First-principles data

| Compound | Symmetry | System | Theory | Remark | Result |
|---|---|---|---|---|---|
| TaNbRu2Cu4 | Pmm2 | +2% uniaxial strain along [001] | DFT-PBEsol | - | cell volume per atom 13 Å³ per atom |
| trigonal Ni₂Pd₄Cu₃In₃ | P3m1 | - | vdW-DF-C09 | - | density of states within about 0.4 eV of the Fermi energy 0.579 states/eV per atom |
| monoclinic IrNi₅ | C2/m | - | DFT-PBEsol | - | minimum first-shell distance around Ir 2.500 angstrom; longest center-to-vertex distance in the Ir coordination polyhedron 2.513 angstrom |
| MoAg4 | I4/mmm | on the lattice of MoPt4 | r2SCAN+SOC | doubtful | density of states within about 0.2 eV of the Fermi energy 0.379 states/eV per atom |